| formula | space group | case | method | remark | formation energy E_f [eV] |
|---|---|---|---|---|---|
| Pt3IrGe4 | #6 | neutral iridium antisite on the platinum site (Ir_Pt) (site 2 of 3), 32-atom cell, chemical potentials of the pure elements | PET-OMAD-S (machine-learned potential) | - | 0.25 |
| SnTi3C | #63 | neutral tin antisite on the carbon site (Sn_C), 30-atom cell, chemical potentials of the pure elements | HSE06 hybrid DFT | doubtful: it includes the strain energy of another functional's geometry | 6.55 |
| Sc5As3 | #193 | neutral scandium vacancy (V_Sc) (15-fold site), 48-atom supercell, Sc-rich conditions | r2SCAN meta-GGA | - | 2.05 |
| GaIn3PSb3 | #160 | neutral antimony vacancy (V_Sb) (next to 1 Ga and 3 In), 32-atom cell, chemical potentials of the pure elements | PET-MAD-S 1.6 (machine-learned potential) | - | 2.21 |